Zr3CN2 [P-3m1] was studied in PBE, where its D(E) averaged from about 0.4 eV below to about 0.4 eV above E$_{F}$ equals 0.302 states/eV per atom.
Within PW91, ZrSi$_{2}$ [#11] is found to have a D(E) averaged from about 0.4 eV below to about 0.4 eV above E$_{F}$ of 0.254 states/eV per atom.
Within PBE, a P atom occupying an As lattice site in LaOs$_{4}$As$_{12}$ [#204] (substitution level 1/24) is found to have a D(E) averaged from about 0.4 eV below to about 0.4 eV above E$_{F}$ of 0.301 states/eV per atom.
A Zr atom occupying a Ta lattice site (3-fold site) in epsilon-TaN [#189] (substitution level 1/18) was studied in PBEsol, where its D(E) averaged from about 0.4 eV below to about 0.4 eV above E$_{F}$ equals 0.091 states/eV per atom.
An Al atom occupying a Ga lattice site in InGaSe$_{3}$ [#155] (substitution level 1/6) was studied in PBEsol (remark: doubtful: the average over energy may be far from the value at the Fermi level itself, and can even change the other way), where its D(E) averaged from about 0.4 eV below to about 0.4 eV above E$_{F}$ equals 0.249 states/eV per atom.
Within WC, an In atom occupying a Pd lattice site in PdGa$_{5}$ [#140] (substitution level 1/4) (remark: doubtful) is found to have a D(E) averaged from about 0.4 eV below to about 0.4 eV above E$_{F}$ of 0.294 states/eV per atom.
Within r2SCAN+SOC, a neutral Nb-on-V antisite in Nb2V2CN3 [Imm2] (32-atom cell) (remark: doubtful) is found to have a D(E) averaged from about 0.4 eV below to about 0.4 eV above E$_{F}$ of 0.408 states/eV per atom.
GeSi2C2Sn [P3m1] was studied in r2SCAN, where its D(E) averaged from about 0.4 eV below to about 0.4 eV above E$_{F}$ equals 0.092 states/eV per atom.
Within PBE, a neutral Te antisite on the Zn site in ZnSnCTe [#160] (28-atom host supercell) is found to have a D(E) averaged from about 0.4 eV below to about 0.4 eV above E$_{F}$ of 0.246 states/eV per atom.
Ti$_{5}$Se$_{4}$ [#87] was studied in r2SCAN+rVV10, where its D(E) averaged from about 0.4 eV below to about 0.4 eV above E$_{F}$ equals 0.705 states/eV per atom.
Within r2SCAN+D3(BJ), a neutral Ru antisite on the Ti site in TiNbRu$_{4}$Al$_{2}$ [#166] (32-atom host supercell) (remark: doubtful) is found to have a D(E) averaged from about 0.4 eV below to about 0.4 eV above E$_{F}$ of 0.449 states/eV per atom.
InSb [#205] was studied in r2SCAN, where its D(E) averaged from about 0.4 eV below to about 0.4 eV above E$_{F}$ equals 0.105 states/eV per atom.
Within PBE, a neutral C vacancy in LaB$_{4}$C$_{2}$ [#38] (28-atom host supercell) is found to have a D(E) averaged from about 0.4 eV below to about 0.4 eV above E$_{F}$ of 0.149 states/eV per atom.
Nb4CN3 [Pm-3m] was studied in r2SCAN, where its D(E) averaged from about 0.4 eV below to about 0.4 eV above E$_{F}$ equals 0.460 states/eV per atom, its arithmetic mean of the Voigt and Reuss shear moduli equals 172.6 GPa, its modulus of elasticity (Hill average) equals 439.2 GPa and its highest zone-center phonon frequency of the computed cell equals 558.2 cm⁻¹.
Within optB88-vdW, Te substituting for S (site 3 of 4) in NbMoS4 [Cm] (1 in 24) is found to have a D(E) averaged from about 0.4 eV below to about 0.4 eV above E$_{F}$ of 0.530 states/eV per atom.
A neutral Co antisite on the Ta site in TaCoSb [#216] (24-atom host supercell) was studied in BLYP, where its D(E) averaged from about 0.4 eV below to about 0.4 eV above E$_{F}$ equals 0.802 states/eV per atom, its spin polarization near E$_{F}$ equals -22.36 %, its M$_{tot}$ per cell equals 0.945 Bohr magnetons and its highest spin moment of any atom equals 1.169 Bohr magnetons.